Computed values

Calculations on a C atom (in CO; bonded to O, and to 3 Rh of the surface) of the adsorbed product of the step Ni(CO)4 → Ni(CO)3* + CO* on bare Rh(111) (coverage 1.01 per nm²) with PBEsol ΔSCF on r2SCAN+rVV10 geometries (remark: its lab check passed, but had no case like this; the product may have lower forms) yield a C 1s BE (vs. EF, one-point calibration to experiment) of 285.41 eV.
With BEEF-vdW + harmonic transition-state theory on rescaled rev-vdW-DF2 geometries and vibrations, we obtain for fluorine outdiffusion at the molybdenum (100) surface (1.3 F atoms/nm², from its most stable site up to 2.15 Å deep to that on the surface) (remark: not checked against measurements) a log10 of the rate coefficient in 1/s at 200 °C of 9.4, a log10 of the rate coefficient in 1/s at 300 °C of 9.9 and a log10 of the rate coefficient in 1/s at 400 °C of 10.2.